Simulation summary

Q: What does DFT-PBEsol give for a lone Sb adatom at a square-microfaceted A step on Ru(0001) (remark: the same calculation in r2SCAN+rVV10 missed its lab check on barriers)?
A: The upper-terrace diffusion barrier (hopping) is 0.197 eV, the Ea for hopping along the step foot is 0.605 eV, the energy barrier for an adatom at the upper step edge to hop down to the lower terrace is 0.452 eV, the Ehrlich–Schwoebel barrier for hopping (step-descent saddle energy minus terrace saddle energy) is 0.378 eV, the step-edge exchange barrier for downward transport, referenced to the adatom at the upper edge is 0.897 eV and the Schwoebel barrier for exchange at the step edge (descent saddle less terrace saddle) is 0.822 eV.

Task: estimate the r2SCAN+rVV10 result for Si/Ce co-substituted Pca2₁ ZrO2 (Si on 3.12% of cation sites, Ce on 3.12% of cation sites) (σ = 0, single SQS configuration, Zr30SiCeO64) (remark: not checked against measurements).
Answer: calculated VBM–CBM gap (counting any defect levels) 2.3 eV

Task: estimate the RPBE ΔSCF on r2SCAN+rVV10 geometries result for a Cl atom (in ClSi; bonded to Si) of reacted Si2Cl6 (split into ClSi (on Ta), 5 × Cl (on Ta) and Si (on Ta)) on clean Ta(110) (adsorbed at a surface density of 0.81 × 10¹⁴ per cm²) (remark: its lab check passed, but had no case like this; other products may be lower).
Answer: Cl 2p3/2 core-level binding energy relative to EF (calibrated against one experimental peak) 198.79 eV

Task: estimate the RPBE result for a lone Rh adatom on stepped Zn(0001) at the B step (triangular microfacet) (remark: the same calculation in r2SCAN+rVV10 missed its lab check on barriers; probably depends on the cell's size).
Answer: upper-terrace diffusion barrier (hopping) 1.057 eV

Q: What does r2SCAN+rVV10//rev-vdW-DF2 give for SiHCl3 adsorbed at 1.8 C6H6 nm⁻² precoverage on the Si-terminated tetragonal MoSi2(112) surface (surface cell area 1.65 nm²) (remark: the same calculation in rev-vdW-DF2 missed its lab check on clean surfaces)?
A: The Ead (negative = bound) is -0.60 eV.

Task: estimate the DFT-PBEsol result for NaCl-type ZnO with 16.7% Li and 16.7% Y substitution on the cation sublattice (σ = 0, single SQS configuration, Zn32Li8Y8O48) (remark: not checked against measurements).
Answer: a lattice parameter 4.360 Å

Q: What does DFT (r2SCAN) give for an In atom (bonded to 6 O; 3.63 Å from the defect) at interstitial H (charge -1; as H on metal; nearest metals Ga at 1.7 Å, In at 2.3 Å, Ga at 2.9 Å, Ga at 3.2 Å and In at 3.3 Å) in non-crystalline In-Ga oxide of metal composition In:Ga = 3:1 (remark: not checked against measurements; a learned potential made the glass; usually not the lowest form at this charge; without the cell's charged background, about 0.2 eV higher per unit of positive charge; with the core hole its sign may differ)?
A: The initial-state contribution to the In 1s binding energy shift from the average over In atoms in the defect-free film is -0.21 eV and the defect-induced initial-state shift in the In 1s binding energy of the same atom is -0.13 eV.

Q: What does r2SCAN with semicore states give for an In atom (bonded to 6 O at 2.11 to 2.41 Å) in In-Ga-Zn oxide (amorphous, 3:1:1 metal atomic ratio) (pristine structure from quench run 7) (remark: such values missed their lab check, which had only other elements; a learned potential made the glass)?
A: The nuclear quadrupole interaction constant C_Q(¹¹⁵In) is -208 MHz.

Task: estimate the ωB97M-V/C-PCM//B3LYP-D4 result for acid-promoted hydrolysis of the Mo–N linkage in MoO2(OH)-NHMoO2OH, a molecular model of surface-oxidised molybdenum nitride, by H3O⁺ in the aqueous phase (with 3 extra water molecules treated explicitly, 1 mol L⁻¹ etchant, via hydrolysis) (remark: this method missed its lab check; includes the metal's uptake of water; the metal may hold too few waters; forms with a further bridge, which can be much lower, were left out).
Answer: Gibbs free energy of the reactant complex relative to the separated reactants at 25 °C -38.6 kJ mol⁻¹, Gibbs free energy of activation for Mo–N bond cleavage at 25 °C relative to the separated reactants -1.3 kJ mol⁻¹ and G_rel of the product complex (25 °C, reference: infinitely separated reactants) -53.5 kJ mol⁻¹

Task: estimate the HSE06 on r2SCAN geometries result for an O atom (bonded to 1 Ga and 3 Zn; 2.95 Å from the defect) at interstitial H (charge +1; as a hydroxyl; nearest metals Ga at 2.4 Å, Zn at 2.5 Å, Ga at 2.6 Å, Zn at 3.1 Å and Zn at 3.1 Å) in amorphous Ga-Zn oxide (Ga:Zn = 1:1) (remark: such values missed their lab check; a learned potential made the glass; includes a lasting rearrangement of the glass).
Answer: NQCC C_Q for ¹⁷O 1.96 MHz

Task: estimate the r2SCAN on HSE06 geometries result for the Zn_Ga–Zr_Ga complex in monoclinic gallium oxide (charge +1, spin 1/2, on the Ga site with 4 O at a mean 1.84 Å and the Ga site with 6 O at a mean 2.00 Å, about C1 symmetry, nucleus: Zr with 6 O at 1.97 to 2.21 Å, part of the defect, 4.67 Å from the atom with the most spin) (remark: the isotropic part lacks core polarization; in a test radical the isotropic part was over 25% off the all-electron value).
Answer: anisotropic component (A∥ − A_iso)/2 of the ⁹¹Zr hyperfine tensor -0.15 MHz

Q: What does HSE06 on r2SCAN geometries give for an O atom (of a hydroxyl; neighbours Ga at 1.92 Å (which has 4 O), In at 2.17 Å (6 O), In at 2.46 Å (6 O); H at 0.998 Å; 1.0 Å from the defect) at interstitial H (charge +1; as a hydroxyl; nearest metals Ga at 2.5 Å, In at 2.6 Å, Ga at 2.6 Å, In at 2.7 Å and In at 2.8 Å) in In-Ga-Zn oxide (amorphous, 3:2:1 metal atomic ratio) (remark: such values missed their lab check; a learned potential made the glass)?
A: The NQCC C_Q for ¹⁷O is -4.37 MHz and the asymmetry parameter η of the electric field gradient tensor is 0.48.

Task: estimate the DFT (r2SCAN) result for the Al_Zr–C_O complex in monoclinic zirconia in #14 (charge +3, on the O site with 3 Zr at 2.05 to 2.16 Å, atom: C with 2 O at 1.27 to 1.32 Å and 1 Al at 1.94 Å, part of the defect).
Answer: C Bader charge q (ground state) 1.05 e

Task: estimate the RPBE//rev-vdW-DF2 result for the reaction CH4* → CH3* + H* on Al-terminated γ-TiAl(110) precovered with 4.4 Al(CH3) per nm² (surface cell area 1.37 nm²).
Answer: activation energy of the reverse reaction from the separately adsorbed products 1.16 eV, Ea,app (from the gas-phase reactant) 2.25 eV and ETS(covered) − ETS(clean), both relative to the gas phase 0.44 eV

Q: What does r2SCAN+rVV10//rev-vdW-DF2 give for the reaction CH3N(C)CH2CH(CH3)O* + O* → CH3N(C)CH2C(CH3)O* + OH* on Ni(111) (remark: the same calculation in rev-vdW-DF2 missed its lab check)?
A: The activation barrier with respect to the separately adsorbed reactants is 1.60 eV.

Q: What does hybrid DFT (HSE06) give for Ba/W co-substituted Pca2₁ Hf0.5Zr0.5O2 (Ba on 3.12% of cation sites, W on 3.12% of cation sites) (σ = 0, single SQS configuration, Hf15Zr15BaWO64) (remark: not checked against measurements)?
A: The average ion-clamped dielectric constant ε∞ is 4.57.